- triclinic NaAg3Ru2S6O24 (space group P-1, triclinic): r²SCAN+U D_calc 3.99 g/cm³, decomposition energy (negative if stable) -11 meV per atom
- Ru2HfAl (space group Fm-3m): DFT (r2SCAN) D_calc 11.20 g/cm³, decomposition energy (negative if stable) 13 meV per atom, cohesive energy of the solid 6.43 eV per atom, D(EF) 0.88 per eV per atom
- rhombohedral Al27Co6La2 (space group R-3m, rhombohedral): DFT (r2SCAN) D_calc 3.69 g/cm³, decomposition energy (negative if stable) 18 meV per atom, cohesive energy of the solid 4.16 eV per atom, D(EF) 0.15 per eV per atom
- tetragonal dihafnium silicide (space group I4/mcm, tetragonal): DFT (r2SCAN) D_calc 11.50 g/cm³, decomposition energy (negative if stable) -75 meV per atom, cohesive energy of the solid 6.59 eV per atom, D(EF) 0.38 per eV per atom; vs measured: density = 11.685 g/cm³ (X-ray)
- type-VIII clathrate elemental silicon: DFT (r2SCAN) D_calc 2.11 g/cm³, decomposition energy (negative if stable) 108 meV per atom, cohesive energy of the solid 4.56 eV per atom; vs measured: Si (diamond, Fd-3m): cohesive energy = 4.55 eV per atom; Si (phase not stated): density = 2.33 g/cm³ (p+ diffused layer)
- NaLaGd6Zr2N10 (space group P-6m2): DFT (r2SCAN) D_calc 7.97 g/cm³, cohesive energy of the solid 6.08 eV per atom
- tetragonal CuYH4 (space group P4/nbm, tetragonal): DFT (r2SCAN) D_calc 4.43 g/cm³, decomposition energy (negative if stable) 162 meV per atom, cohesive energy of the solid 3.21 eV per atom
- rhombohedral CrTlS2 (space group R-3m, rhombohedral): r²SCAN+rVV10 D_calc 6.53 g/cm³, decomposition energy (negative if stable) 9 meV per atom, cohesive energy of the solid 3.91 eV per atom
- orthorhombic Ta2LaCsO7 (space group Pmc21, orthorhombic): DFT (r2SCAN) D_calc 7.17 g/cm³, decomposition energy (negative if stable) -2 meV per atom, cohesive energy of the solid 6.89 eV per atom
- orthorhombic PaCa2B6C6 (space group Pbam, orthorhombic): DFT-PBEsol D_calc 4.88 g/cm³, decomposition energy (negative if stable) 37 meV per atom, D(EF) 0.37 per eV per atom
- LiTaWO6 (space group R3): DFT (r2SCAN) D_calc 7.46 g/cm³, decomposition energy (negative if stable) 16 meV per atom, cohesive energy of the solid 6.49 eV per atom
- orthorhombic Zn5ReZr6 (space group Cmmm, orthorhombic): DFT (r2SCAN) D_calc 8.01 g/cm³, decomposition energy (negative if stable) -1 meV per atom, cohesive energy of the solid 4.42 eV per atom, D(EF) 0.53 per eV per atom
- tetragonal europium(II) titanate (space group I4/mcm, tetragonal): DFT (r2SCAN) D_calc 6.98 g/cm³, decomposition energy (negative if stable) -55 meV per atom, cohesive energy of the solid 6.54 eV per atom; vs measured: EuTiO3 (perovskite type, Pm-3m): density = 6.952 g/cm³ (X-ray cell volume)
- MgCdTe2 (space group R-3m): r²SCAN+rVV10 D_calc 6.05 g/cm³, decomposition energy (negative if stable) 96 meV per atom, cohesive energy of the solid 2.71 eV per atom
- Li2CuSbSe4 (space group I-42m): r²SCAN+rVV10 D_calc 4.53 g/cm³, decomposition energy (negative if stable) 36 meV per atom, cohesive energy of the solid 3.25 eV per atom
- orthorhombic Cs2Te2 (space group Cmmm, orthorhombic): r²SCAN+rVV10 D_calc 4.89 g/cm³, decomposition energy (negative if stable) 26 meV per atom, cohesive energy of the solid 2.72 eV per atom
- Ta3Au2C2 (space group R-3m): DFT (r2SCAN) D_calc 16.12 g/cm³, cohesive energy of the solid 7.01 eV per atom, D(EF) 0.525 per eV per atom
- 2H-niobium(IV) sulfide: optB86b-vdW D_calc 4.58 g/cm³, decomposition energy (negative if stable) -1 meV per atom, D(EF) 0.92 per eV per atom; vs measured: density = 4.41 g/cm³ (hexagonal)
- Mn4FeCo3 (space group Immm): DFT (r2SCAN) D_calc 7.76 g/cm³, decomposition energy (negative if stable) 58 meV per atom, cohesive energy of the solid 4.14 eV per atom, D(EF) 0.25 per eV per atom
- tetragonal RhGaMn2Zn2O8 (space group P43212, tetragonal): DFT (r2SCAN) D_calc 6.02 g/cm³, decomposition energy (negative if stable) 29 meV per atom, cohesive energy of the solid 4.65 eV per atom
- orthorhombic Ga3Co4Mn (space group Pmmm, orthorhombic): DFT (r2SCAN) D_calc 8.83 g/cm³, decomposition energy (negative if stable) 8 meV per atom, cohesive energy of the solid 4.04 eV per atom, D(EF) 0.35 per eV per atom
- Zn9Se8Cl2 (space group P-4m2): r²SCAN+rVV10 D_calc 4.98 g/cm³, decomposition energy (negative if stable) 9 meV per atom, cohesive energy of the solid 2.99 eV per atom
- orthorhombic CrVB3 (space group Cmcm, orthorhombic): DFT (r2SCAN) D_calc 5.48 g/cm³, decomposition energy (negative if stable) 61 meV per atom, cohesive energy of the solid 5.93 eV per atom, D(EF) 0.32 per eV per atom
- V12WN3 (space group P-1): DFT (r2SCAN) D_calc 7.25 g/cm³, decomposition energy (negative if stable) 16 meV per atom, cohesive energy of the solid 5.52 eV per atom, D(EF) 0.58 per eV per atom